Ir1 Ru7 (space group Fm-3m, No. 225) by optB86b-vdW → density of states within about 0.2 eV of the Fermi energy 0.999 states/eV per atom
Pt1 Ru1 Zn1 Zr1 (space group F-43m, No. 216) by WC → density of states within about 0.2 eV of the Fermi energy 0.158 states/eV per atom, mean Fermi velocity ⟨vF⟩ 4.841 10⁵ m/s